First-principles data

formula & symmetry & case & functional & remark & surface formation energy [J/m²] \\
\hline
tetragonal LaPd$_2$Sb$_2$ & P4/nmm, No. 129 & (100) surface plane, 4.6 Å thick layer & DFT-PBEsol & - & 0.8 \\
LiLuF4 & I41/a & (001) surface, 10.5 Å film & WC & doubtful: it includes the strain energy of another functional's geometry & 0.8 \\